Simulation summary

crystal, symmetry, system, functional, remark, cleaving energy [J m⁻²]
InGaSe2, P3m1, "sheet, 1 layer", PBE+D3(BJ), -, 0.30
SnO, Pmn21, "sheet, 1 layer", PET-OMat-S+D3(BJ) (machine-learned potential), -, 0.37
WS2, P63/mmc, "sheet, 5 layers", PET-MAD-S 1.6+D3(BJ) (machine-learned potential), -, 0.51
tetragonal Cu2 S1 Te1, "P4mm, tetragonal", "freestanding sheet, 1 layer", LDA, -, 0.67
monoclinic titanium trisulfide, "P21/m, monoclinic", "freestanding sheet, 2 layers", optB88-vdW, -, 0.44
rhombohedral Re1 S1 Te1, "R3m, rhombohedral", "freestanding sheet, 4 layers", rev-vdW-DF2, -, 0.55
BiSb3Se3Te3, Pm, "sheet, 1 layer", PBE+D3(BJ), -, 0.43
monoclinic Nb2 Pd1 S6, "C2/m, monoclinic", "freestanding sheet, 2 layers", r2SCAN+rVV10, -, 0.39
monoclinic S4 Se2 W3, "Cm, monoclinic", "freestanding sheet, 2 layers", PBE+D3(BJ), -, 0.60
monoclinic Hf1 S4 Sn1, "C2/m, monoclinic", "freestanding sheet, 1 layer", PBE+D3(BJ), -, 0.34
monoclinic Mo3 Se1 Te7 W1, "Pm, monoclinic", "freestanding sheet, 1 layer", PBE+D3(BJ), -, 0.59
trigonal In2 S1 Se1, "P3m1, trigonal", "freestanding sheet, 1 layer", optB88-vdW, -, 0.34
orthorhombic Ba1 Te6 Zr1, "Amm2, orthorhombic", "freestanding sheet, 2 layers", PBE+D3(BJ), -, 0.55
black arsenic, -, "freestanding sheet, 3 layers", rev-vdW-DF2, "doubtful: the k-mesh, or the interpolation on it, may be too coarse", 0.52
monoclinic I2 Te2 Th1, "C2/m, monoclinic", "freestanding sheet, 2 layers", r2SCAN+D3(BJ), -, 0.23
rhombohedral Mo1 Se1 Te1, "R3m, rhombohedral", "freestanding sheet, 1 layer", PET-OMAD-S+D3(BJ) (machine-learned potential), -, 0.99